compound, symmetry, system, functional, remark, result
Ge5SSe5Te4, "P3m1, #156", -, HSE06+D3(BJ), doubtful: it includes the strain energy of another functional's geometry, formation energy -0.06 eV per atom
Si-III, -, -1.5% uniaxial strain parallel to [110], spline MEAM (force field), -, strain energy per atom 3.426 meV/atom; σ_uniaxial (tensile > 0) -4.157 GPa
Cu2Mn, "Immm, #71", -, PET-OMat-S (machine-learned potential), doubtful: it relaxed to a cell whose proportions differ from the given one's by over 8%, lowest zone-center optical phonon frequency (negative if imaginary) 186.5 cm-1
Hg4SSeTe2, I-4, -, Stillinger-Weber (force field), -, compression modulus 49 GPa